First-principles data

* Mg2CdZnSe4 (magnesium cadmium zinc selenide) (space group #156), (11-20) face, d_slab = 10.4 Å: HSE EA 3.50 eV
* Bi2Sb2S3Te3 (space group #10), two-dimensional structure, layer count 1: HSE06+D3 EA 4.80 eV
* KNa2P (potassium sodium phosphide) (space group #59), (010) face, d_slab = 16.0 Å: HSE12 EA 1.86 eV
* Cs2UBr6 (cesium uranium bromide) (space group #225), (111) face, d_slab = 6.4 Å: GGA-PBEsol EA 3.95 eV